Computed values

Calculations on the magnesium–magnesium complex (Mg_Si–Mg_Si) in 4H-SiC (4H polytype, charge -1, spin 3/2, on the hexagonal site of Si and the quasi-cubic site of Si, about C1 symmetry, nucleus: Si with 4 C at 1.81 to 1.89 Å, 3.89 Å from the atom with the most spin) with r²SCAN on HSE06 geometries (remark: the isotropic part lacks core polarization) yield an isotropic ²⁹Si hyperfine coupling a of 10.4 MHz and an axial ²⁹Si hyperfine coupling b (A∥ = a + 2b) of -0.47 MHz.